* chalcopyrite BeSiSb$_2$: the study of doping limits (r²SCAN, against HSE06's band edges) E$_{CBM}$ − E$_{pin}$ for n-type doping 0.27 eV, p-type doping limit above the VBM -0.19 eV
* 4H-InN: the study of doping limits (r²SCAN+rVV10, against HSE06's band edges) E$_{CBM}$ − E$_{pin}$ for n-type doping -3.02 eV, p-type doping limit above the VBM 0.05 eV
* Ca1 Te1 [P6$_3$/mmc, No. 194]: the study of doping limits (r²SCAN+rVV10, against HSE06's band edges) E$_{CBM}$ − E$_{pin}$ for n-type doping -0.95 eV, p-type doping limit above the VBM -0.67 eV, larger of the n-type and p-type doping limits -0.67 eV
* Ba3 O4 Pt1 [Pmm2, No. 25]: the study of doping limits (r²SCAN, against HSE06's band edges) E$_{CBM}$ − E$_{pin}$ for n-type doping 0.32 eV, p-type doping limit above the VBM -0.59 eV
* As4 Se8 Si1 [F$\bar{4}$3m, No. 216]: the study of doping limits (r²SCAN+rVV10, against HSE06's band edges) E$_{CBM}$ − E$_{pin}$ for n-type doping 0.36 eV, p-type doping limit above the VBM -0.07 eV, lower of the n-type and p-type doping limits -0.07 eV
* BaSn3O4 [P-62c]: the study of doping limits (r²SCAN, against HSE06's band edges) E$_{CBM}$ − E$_{pin}$ for n-type doping 0.52 eV, p-type doping limit above the VBM 0.22 eV
* Lu2 O4 Sr1 [Cmcm, No. 63]: the study of doping limits (r²SCAN, against HSE06's band edges) E$_{CBM}$ − E$_{pin}$ for n-type doping -0.27 eV, p-type doping limit above the VBM 0.85 eV
* Se2 Zr1 [P$\bar{3}$m1, No. 164]: the study of doping limits (r²SCAN+rVV10, against HSE06's band edges) E$_{CBM}$ − E$_{pin}$ for n-type doping -1.07 eV
* Hf1 Se6 Zr2 [P$\bar{3}$m1, No. 164]: the study of doping limits (r²SCAN+rVV10, against HSE06's band edges) E$_{CBM}$ − E$_{pin}$ for n-type doping -1.78 eV
* In1 K1 Te2 [I4/mcm, No. 140]: the study of doping limits (r²SCAN+rVV10, against HSE06's band edges) E$_{CBM}$ − E$_{pin}$ for n-type doping -0.40 eV
* Cl1 H1 Si2 [P3m1, No. 156]: the study of doping limits (r²SCAN+rVV10, against HSE06's band edges) E$_{CBM}$ − E$_{pin}$ for n-type doping 0.13 eV
* Hg1 O3 Zn2 [Fdd2, No. 43]: the study of doping limits (r²SCAN, against HSE06's band edges) E$_{CBM}$ − E$_{pin}$ for n-type doping -1.32 eV, p-type doping limit above the VBM 0.61 eV, lower of the n-type and p-type doping limits -1.32 eV
* Bi1 O2 [C2/c, No. 15]: the study of doping limits (r²SCAN, against HSE06's band edges) E$_{CBM}$ − E$_{pin}$ for n-type doping -0.23 eV, p-type doping limit above the VBM 0.84 eV
* Ba5Sr3Ca8Si8 [Pm]: the study of doping limits (r²SCAN+rVV10, against HSE06's band edges) E$_{CBM}$ − E$_{pin}$ for n-type doping -0.79 eV
* Nd1 Se3 Tl3 [P2$_1$/m, No. 11]: the study of doping limits (r²SCAN+rVV10, against HSE06's band edges) E$_{CBM}$ − E$_{pin}$ for n-type doping 0.05 eV, p-type doping limit above the VBM 0.00 eV
* InGa3Se5 [C2]: the study of doping limits (r²SCAN+rVV10, against HSE06's band edges) E$_{CBM}$ − E$_{pin}$ for n-type doping 1.11 eV
* Hg3 O12 Sr1 Ti4 [Im$\bar{3}$, No. 204]: the study of doping limits (r²SCAN, against HSE06's band edges) E$_{CBM}$ − E$_{pin}$ for n-type doping 1.33 eV
* In1 Li1 Mg14 S15 Se1 [Amm2, No. 38]: the study of doping limits (r²SCAN, against HSE06's band edges) E$_{CBM}$ − E$_{pin}$ for n-type doping 1.00 eV, p-type doping limit above the VBM 1.09 eV, lower of the n-type and p-type doping limits 1.00 eV
* Ag1 Al1 O8 Si3 [P$\bar{1}$, No. 2]: the study of doping limits (r²SCAN, against HSE06's band edges) E$_{CBM}$ − E$_{pin}$ for n-type doping 2.32 eV
* Cd3 Ge1 Mg1 S6 [Cc, No. 9]: the study of doping limits (r²SCAN, against HSE06's band edges) E$_{CBM}$ − E$_{pin}$ for n-type doping 0.27 eV
* Ag1 Cd2 Ga1 S2 Se2 [Cm, No. 8]: the study of doping limits (r²SCAN+rVV10, against HSE06's band edges) E$_{CBM}$ − E$_{pin}$ for n-type doping 0.21 eV, p-type doping limit above the VBM 0.42 eV
* Ge2 Si17 [Imma, No. 74]: the study of doping limits (r²SCAN, against HSE06's band edges) E$_{CBM}$ − E$_{pin}$ for n-type doping -1.10 eV, p-type doping limit above the VBM -1.80 eV
* Cu2 Ge1 Hg1 S2 Te2 [Fmm2, No. 42]: the study of doping limits (r²SCAN, against HSE06's band edges) E$_{CBM}$ − E$_{pin}$ for n-type doping 0.07 eV, p-type doping limit above the VBM -0.11 eV
* Cu3 Se4 V1 [Fmm2, No. 42]: the study of doping limits (r²SCAN, against HSE06's band edges) E$_{CBM}$ − E$_{pin}$ for n-type doping 0.46 eV, p-type doping limit above the VBM -0.13 eV